{"compound": "AlN(0001) surface terminated by NH2 on three quarters of the top Al and by NH3 on the remaining quarter", "system": "reaction N-H* + MoOF4 → N-MoOF3* + HF, 1.00 nm² cell, gas at 10 Pa", "method": "transition-state theory on HSE06-D3(BJ)//r²SCAN+rVV10", "remark": "r2SCAN+rVV10 missed its lab check on sticking probabilities; an unconfirmed saddle; other bonds change too; the polar slab has an unscreened field; the saddle may be that of another motion; with estimated vibrations", "log10(k_−1/s⁻¹) for the reverse step at 250 °C": 2.2, "log10 of the reaction probability at 250 °C": -0.4}
{"compound": "rearranged NH2- and NH-terminated amorphous Si3N4 surface in which 3.4 NH2 groups per nm² have been replaced by fluorine", "system": "1.16 nm² cell", "method": "HSE06//r²SCAN+rVV10", "remark": "one patch of a glass that a learned potential made", "change in vacuum level on surface modification, aligned to the potential in the slab interior [eV]": 1.38}
{"compound": "OH-terminated amorphous SiO2 (4.1 OH nm⁻²)", "system": "bis(ethylcyclopentadienyl)ruthenium adsorbed on a full inhibitor layer of (3-aminopropyl)triethoxysilane (bound by APTES + H* → SiC7H18NO2* + C2H6O; 1.4 per nm²), 1.45 nm² cell", "method": "optB88-vdW//r²SCAN+rVV10", "remark": "not checked against measurements; one patch of a glass that a learned potential made; the slab has a lower form", "ΔE_ads for the molecularly adsorbed state (negative = stable) [eV]": -1.12}
{"compound": "bare Ru(0001) versus β-Si3N4(0001) with 6.0 OH and 6.0 NH per nm²", "system": "initial uptake of bis(ethylcyclopentadienyl)ruthenium after the inhibitor (dimethylamino)trimethylsilane (100 Pa; a full layer wherever it stays), precursor at 10 Pa", "method": "transition-state theory on optB88-vdW//r²SCAN+rVV10 (no better than guessing on published processes)", "remark": "r2SCAN+rVV10 missed its lab check on sticking probabilities; first steps on ideal surfaces, not a film's selectivity; the slab has a lower form; this approach missed its lab check on selectivity; uptake on Ru(0001) is rough; uptake on hydroxylated Si3N4 may be too high", "log₁₀ of the uptake selectivity ratio, Ru(0001) over hydroxylated Si3N4, at 150 °C": 31.9, "log₁₀ of the uptake selectivity ratio, Ru(0001) over hydroxylated Si3N4, at 250 °C": 25.7, "log₁₀ of the uptake selectivity ratio, Ru(0001) over hydroxylated Si3N4, at 350 °C": 21.5}
{"compound": "gas-phase reaction GeBr2 → GeBr + Br", "method": "r²SCAN-D4//PBE0-D3(BJ)", "bond-breaking enthalpy at 298 K [kJ mol⁻¹]": 339.1}
{"compound": "antipolar orthorhombic (Pbca) ZrO2 with Bi on 6.25% of the cation sites and compensating vacancies on 1.56% of the O sites", "system": "stress-free, one quasi-random Zr30Bi2O63 cell", "method": "HSE06 on r²SCAN+rVV10 geometries", "remark": "not checked against measurements", "computed VBM–CBM gap (counting any defect levels) [eV]": 3.57}
{"compound": "amorphous phase of Si4O5N2", "system": "one H2 molecule, at one cell's bottleneck, in a ring of 7 Si, 3 N and 4 O atoms, centred 2.22 Å from the nearest atom of the undisturbed glass, closest contact H to O 2.25 Å", "method": "r²SCAN on r²SCAN+rVV10 geometries", "remark": "not checked against measurements; a learned potential made the glass", "overall permeation barrier along the optimal minimum-energy path (MEP) through the glass, referenced to the isolated gas species [eV]": 0.34, "ETS − E_min for diffusion (TS: highest point of the easiest path through the glass, min: lowest-energy site) [eV]": 0.36}
{"compound": "indium zinc oxide (amorphous, 1 In per 3 Zn)", "system": "Zn atom (neighbours O at 1.95, 1.95 and 2.00 Å; H at 1.58 Å; nearest metal Zn at 2.83 Å; 1.58 Å from the defect) at an O vacancy holding two H (charge 0; as two H on metals; the missing O was bonded to 1 In and 3 Zn; nearest metals Zn at 1.9 Å, Zn at 2.1 Å, Zn at 2.2 Å, In at 2.3 Å and Zn at 3.0 Å)", "method": "LAK ΔSCF on r²SCAN geometries", "remark": "not checked against measurements; a learned potential made the glass", "Zn 2p BE shift vs. mean Zn BE of the defect-free film [eV]": 0.21}
{"compound": "ZnO:S (P63mc, [S] = 1.2×10²¹ cm⁻³, 2.78% of O sites)", "system": "periodic array of neutral dopants, at the undoped r2SCAN lattice, no spin-orbit coupling", "method": "LAK on r²SCAN geometries", "remark": "the same calculation in HSE06 missed its lab check", "computed energy gap change due to doping, between the band edges of host character [eV]": 0.017}
{"compound": "OH-terminated amorphous Al2O3 (7.2 OH nm⁻²)", "system": "reaction Mo(CO)6 → Mo(CO)5* + CO at a full inhibitor layer of butylamine (bound by BuNH2 + OH* → C4H10N* + H2O; 3.6 per nm²), 1.11 nm² cell, gas at 10 Pa", "method": "transition-state theory on ωB97M-V//r²SCAN+rVV10", "remark": "not checked against measurements; an unconfirmed saddle; one patch of a glass that a learned potential made; the separated products may be too high; the slab has a lower form; with estimated vibrations", "log10 of the site-normalised net rate (s⁻¹) at 150 °C, parallel reactions not considered": -10.6, "log10 of the site-normalised net rate (s⁻¹) at 250 °C, parallel reactions not considered": -8.8, "log10 of the site-normalised net rate (s⁻¹) at 350 °C, parallel reactions not considered": -7.6}
{"compound": "Si0.5Ge0.5(100) 2×1 with a single Cl bonded to each dimer atom", "system": "etch step (*Si)SiCl3 + *Ge-Cl → *Si-*Ge + SiCl4(g), where the two that stay were already bonded before the step (SiCl4 leaving, with a neighbour's Cl; once the site has reacted with 2 HCl), 1.22 nm² cell", "method": "transition-state theory on HSE06-D3(BJ)//r²SCAN+rVV10", "remark": "r2SCAN+rVV10 missed its lab check on barriers; includes the strain of a crowded layer; one random arrangement of the alloy", "log10 of the rate coefficient for barrier crossing in s⁻¹ at 25 °C": -8.9, "log10 of the rate coefficient for barrier crossing in s⁻¹ at 250 °C": 0.6, "log10 of the rate coefficient for barrier crossing in s⁻¹ at 600 °C": 5.7}
{"compound": "alpha-germanium", "system": "C–vacancy pair, net spin 0 μB at charge 0 and 1 μB at charge -1", "method": "HSE06", "remark": "the spin is unsure; may be a broken-symmetry spin state; from an extrapolated curve; such values missed their lab check", "E(q = 0, Req of q = -1) − E(q = 0, Req of q = 0) [eV]": 0.12, "HR factor, q = 0, starting at the q = -1 geometry": 11}
{"compound": "bare W(110) slab", "system": "reaction [C2H5S]* + MoCl5 → Cl* + [C2H5S]MoCl4 at a full inhibitor layer of ethanethiol (bound by EtSH → C2H5S* + ½ H2; 6.1 per nm²), 1.48 nm² cell", "method": "optB88-vdW//r²SCAN+rVV10", "remark": "not checked against measurements", "ΔETS (vs. separated reactants) [eV]": 0.74, "reaction energy with the products still adsorbed, referenced to the separated reactants [eV]": 0.62, "net reaction energy with reactants and products at infinite separation [eV]": 1.35}
{"compound": "gaseous CHF=CH⁻", "system": "singlet, anion of: 2-fluorovinyl radical", "method": "ωB97X-D3(BJ)", "internuclear separation R(C–C) [Å]": 1.311, "shortest C–H bond distance [Å]": 1.089, "maximum bond length d_max(C–H) [Å]": 1.104, "r(C–F) [Å]": 1.475}
{"compound": "Si (Fd-3m) doped with 0.463 at.% substitutional Sb (2.3×10²⁰ cm⁻³)", "system": "periodic array of neutral dopants, at the undoped r2SCAN lattice, no spin-orbit coupling", "method": "r2SCAN", "remark": "not checked against measurements", "carrier group velocity at the Fermi surface divided by that of the pristine host band, corrected for the array's zone folding": 0.98, "unfolded spectral weight at the Fermi wave vector kF [%]": 98, "Sb character of the band at the Fermi surface [%]": 3.1, "projected weight of the undoped band on the atom to be replaced, at the Fermi surface [%]": 0.5}
{"compound": "gaseous Cr(OH)2⁺", "system": "quartet, cation of: dihydroxochromium", "method": "ωB97X-D3(BJ)", "q_Hirshfeld(Cr) [e]": 1.06, "partial charge per OH ligand by Hirshfeld partitioning [e]": -0.03, "Hirshfeld spin on Cr": 3.06, "Hirshfeld spin population on each OH ligand": -0.03}
{"compound": "N-decorated O vacancy near the interface of amorphous HfO2 on amorphous In3GaZn2O8", "system": "0.5 Å into the amorphous In3GaZn2O8 from interface 2", "method": "HISS", "remark": "one site in one model; shallow levels aren't counted; includes a wider rearrangement of the stack", "stable charge state at the VBM of amorphous In3GaZn2O8 [e]": 3, "stable defect charge for the Fermi level at the bottom of the conduction band of amorphous In3GaZn2O8 [e]": -1}
{"compound": "silicon (001) (clean, 2x1 reconstruction)", "system": "band of the rock of NH2 bonded to Si (one mode per cell) at the reacting site after the step NH3(g) → NH2* + H* (at the two atoms of one dimer (bare Si and bare Si)), 2.4 nm² cell", "method": "PBEsol", "remark": "not checked against measurements; the product may have lower forms; rough, from few k-points", "total in-plane IR intensity per cell (both components added) [km/mol]": 260}
{"compound": "amorphous HfO2 with a surface OH density of 6.7 nm⁻²", "system": "O atom (bonded to C and Hf, and to Hf of the surface; accepting an H bond from O; one of 3 alike) of intact adsorbed Hf(OMe)4, coverage 0.84 per nm²", "method": "r²SCAN+rVV10", "remark": "one small patch, and a learned potential made the glass", "O-C bond distance [Å]": 1.42, "O-Hf bond distance [Å]": 2.22, "interatomic distance of the O-Hf bond (adsorbate to substrate) [Å]": 2.19, "hydrogen-bond distance to the H of the donor O–H group [Å]": 2.00, "z − z(top heavy atom of the adsorbate-free surface) [Å]": -1.1}
{"compound": "Ag (silver)", "space_group": "Fm-3m", "system": "freestanding 0.78-nm-diameter nanowire oriented along the [110] direction, 8 atoms per repeat", "method": "r2SCAN", "remark": "not checked against measurements", "energy per atom relative to the bulk crystal at 0 K [eV/atom]": 0.588, "effective surface energy γ_eff at 0 K (excess energy per nominal area) [J/m²]": 1.06}
{"compound": "gaseous SbI3", "system": "name: antimony triiodide", "method": "ωB97M-V without VV10//ωB97X-D3(BJ)", "remark": "not checked against measurements", "electronic contribution to the mean static polarizability [Å^3]": 22.6}
{"compound": "clean tungsten (110) versus OH-terminated amorphous SiO2 (4.1 OH/nm²)", "system": "initial uptake of tetrakis(ethylmethylamido)hafnium after the inhibitor acetylacetone (enol) (100 Pa; a layer with a one-molecule gap in each cell wherever it stays), precursor at 10 Pa", "method": "transition-state theory on rev-vdW-DF2//r²SCAN+rVV10 (no better than guessing on published processes)", "remark": "this method missed its lab check on sticking probabilities; first steps on ideal surfaces, not a film's selectivity; one patch of a glass that a learned potential made; the slab has a lower form; this approach missed its lab check on selectivity; uptake on SiO2 may be too high; uptake on W(110) is rough", "decadic logarithm of the uptake rate ratio r(W(110))/r(SiO2) at 150 °C": -7.0, "decadic logarithm of the uptake rate ratio r(W(110))/r(SiO2) at 250 °C": -7.8, "decadic logarithm of the uptake rate ratio r(W(110))/r(SiO2) at 350 °C": -8.3}
{"compound": "pair of neutral Mn and Sb atoms in vacuum", "system": "lowest electronic state found, spin-unrestricted", "method": "scalar-relativistic MP2", "remark": "unlike r2SCAN's", "net number of unpaired spins at a separation of 1.1 Å": 0.00, "net number of unpaired spins at a separation of 1.2 Å": 0.00, "net number of unpaired spins at a separation of 1.3 Å": 0.00, "net number of unpaired spins at a separation of 1.8 Å": 2}
{"compound": "the gas-phase dissociative electron attachment e⁻ + TaF(NH2) → Ta(NH2) + F⁻", "method": "ωB97M-V//ωB97X-D3(BJ)", "remark": "not checked against measurements; a ground state's spin is unsure", "thermochemical threshold at 0 K [eV]": 3.21}
{"compound": "gas-phase reaction Al(CH3O)Cl2 → AlHCl2 + HCHO", "method": "PBE0-D3(BJ)", "imaginary frequency of the transition state (magnitude) [cm⁻¹]": 387, "r(C···H) of the scissile bond in the transition structure [Å]": 2.127, "r(Al···O) of the scissile bond in the transition structure [Å]": 1.933, "Al–H distance in the transition state, forming bond [Å]": 1.629}
{"compound": "C substituting for Si at the (011) twin boundary in MnP-type NiSi", "system": "1.51 solute atoms per nm²", "method": "r²SCAN + Landauer transport", "remark": "this method missed its lab check on pure metals' clean boundaries; may not be converged", "RA_doped − RA_clean [fΩ m²]": 0, "area-specific resistance [fΩ m²]": 1.84, "mean electron reflectance [%]": 50.8, "Landauer G/A [×10¹⁵ S/m²]": 0.2768}
{"compound": "gas-phase dissociation SiMe2(OH)⁻ → SiMe2 + OH⁻", "method": "ωB97M-V//ωB97X-D3(BJ)", "remark": "not checked against measurements", "0 K dissociation energy [eV]": 3.47}
{"compound": "amorphous phase of In-Ga-Zn-O with 5:1:6 cation stoichiometry", "system": "O atom (bonded to 4 In; 2.53 Å from the defect) at interstitial H (charge -1; as H on metal; nearest metals In at 1.9 Å, In at 2.0 Å, In at 2.2 Å, Zn at 2.9 Å and In at 3.5 Å)", "method": "LAK on r²SCAN geometries", "remark": "such values missed their lab check; a learned potential made the glass; usually not the lowest form at this charge; includes a lasting rearrangement of the glass", "oxygen-17 quadrupolar coupling C_Q [MHz]": 3.05}
{"compound": "bare Ru(0001) slab", "system": "reaction Ru(EtCp)2 → C14H17Ru* + H* (by C-H scission; Ru(EtCp)2 = bis(ethylcyclopentadienyl)ruthenium) at a full inhibitor layer of bis(dimethylamino)dimethylsilane (bound by SiMe2(NMe2)2 → SiC6H17N2* + ½ H2; 1.9 per nm²), 1.57 nm² cell", "method": "rev-vdW-DF2//r²SCAN+rVV10", "remark": "not checked against measurements; an unconfirmed saddle; the inhibitors move aside, over an unknown barrier", "ΔETS (vs. separated reactants) [eV]": 0.38, "activation energy Ea referenced to the adsorbed state [eV]": 1.02, "transition-state destabilization by the inhibitor (positive if raised), inhibited minus uninhibited surface at their respective best sites [eV]": 2.21}
{"compound": "gas-phase reaction In(vinyl)Cl2 → InCl2 + vinyl", "method": "PBE0-D3(BJ)", "d_reactant(In-C), leaving ligand [Å]": 2.108, "Wiberg-Mayer bond order to the leaving group (total)": 0.86, "relaxed force constant (1/compliance constant) of the scissile bond [N/m]": 222, "Bader fragment charge of the leaving ligand before dissociation [e]": -0.29, "electronic dissociation energy to unrelaxed fragments [kJ mol⁻¹]": 307}
{"compound": "*CH2 + *O → *CH + *OH on Co(0001)", "method": "RPBE//rev-vdW-DF2", "activation barrier from reactants adsorbed at infinite separation [eV]": 1.11}
{"compound": "magnesium aluminate spinel", "system": "Fe substituting for Al", "method": "DD-RSH-CAM", "remark": "less sure for a partly filled d or f shell; the host's gap may be too wide; this method missed its lab check", "(+2/+1) level relative to the valence band maximum [eV]": 0.98, "(+2/+1) level's depth below the conduction band minimum [eV]": 8.26, "(+1/0) level relative to the valence band maximum [eV]": 1.45, "(+1/0) level's depth below the conduction band minimum [eV]": 7.78, "(0/-1) level relative to the valence band maximum [eV]": 6.09, "(0/-1) level's depth below the conduction band minimum [eV]": 3.14}